compound, space group, experiment, theory, total magnetic moment per atom [μB per atom]
CrAs, P63/mmc, "CrAs (zincblende, F-43m): saturation moment per atom = 1.5 μB (film, 300 K, epitaxial on GaAs(001), field in plane, SQUID magnetometry)", DFT-r2SCAN, 0.00
MgNa2GeO4, No. 7, -, DFT-HSE06, 0.00
CaNi2Cu3, P6/mmm, -, DFT-r2SCAN, 0.00
SnAl8Cd15Ag8S32, No. 82, -, HSEsol, 0.00